Computed values

rock salt-type GaN:Zn,Sn (25% Zn, 25% Sn, relative to all cations) (relaxed lattice parameters and positions (zero stress), one Ga$_{24}$Zn$_{12}$Sn$_{12}$N$_{48}$ SQS, no configurational averaging) was studied in r²SCAN+rVV10 (remark: this method missed its lab check), where its energy relative to the wurtzite phase equals 583.3 meV per formula unit.
Ca-doped layered hexagonal ZnS (16.7% of cation sites, layers held flat) (relaxed lattice parameters and positions (zero stress), one Zn$_{40}$Ca$_{8}$S$_{48}$ SQS, no configurational averaging) was studied in DFT (LDA) (remark: not checked against measurements), where its energy relative to the wurtzite phase equals 239.1 meV per formula unit.
rock salt-type AlN:Be,Si (16.7% Be, 16.7% Si, relative to all cations) (relaxed lattice parameters and positions (zero stress), one Al$_{32}$Be$_{8}$Si$_{8}$N$_{48}$ SQS, no configurational averaging) was studied in DFT-PBEsol (remark: the same calculation in r2SCAN+rVV10 missed its lab check), where its energy relative to the wurtzite phase equals 354.1 meV per formula unit.
Within HSE06 on r²SCAN+rVV10 geometries, rock salt AlN with Zn on 4.17% of the cation sites and O on 4.17% of the anion sites (stress-free, one quasi-random Al46Zn2N46O2 cell) (remark: the same calculation in r2SCAN+rVV10 missed its lab check) is found to have an energy relative to the wurtzite phase of 309.6 meV per formula unit.
Within DFT (LDA), the planar-constrained layered hexagonal phase of Al$_{0.75}$Sc$_{0.25}$N with 4.17% of the cations replaced by Ca and 4.17% of the anions by O (relaxed lattice parameters and positions (zero stress), one Al$_{34}$Sc$_{12}$Ca$_{2}$N$_{46}$O$_{2}$ SQS, no configurational averaging) (remark: not checked against measurements) is found to have an energy relative to the wurtzite phase of 79.3 meV per formula unit.
Sb-doped layered hexagonal GaN (16.7% of cation sites, layers held flat) (relaxed lattice parameters and positions (zero stress), one Ga$_{40}$Sb$_{8}$N$_{48}$ SQS, no configurational averaging) was studied in HSE06 on r²SCAN+rVV10 geometries (remark: not checked against measurements), where its energy relative to the wurtzite phase equals 373.2 meV per formula unit.
Within DFT (LDA), cubic zinc-blende AlN with 4.17% of the cations substituted by In and 4.17% by Gd (relaxed lattice parameters and positions (zero stress), one Al$_{44}$In$_{2}$Gd$_{2}$N$_{48}$ SQS, no configurational averaging) (remark: not checked against measurements) is found to have an energy relative to the wurtzite phase of 44.6 meV per formula unit.
Within DFT-PBEsol, rock salt AlN with Li on 16.7% of the cation sites and Ta on 16.7% of the cation sites (stress-free, one quasi-random Al32Li8Ta8N48 cell) (remark: the same calculation in r2SCAN+rVV10 missed its lab check) is found to have an energy relative to the wurtzite phase of -80.3 meV per formula unit.